Calculated properties

When gamma′-Fe<sub>4</sub>C (ISPIN = 1) is calculated with SCAN (remark: doubtful: it includes the strain energy of another functional's geometry), the energy difference E − E(FM start) is 791.7 meV per Fe atom.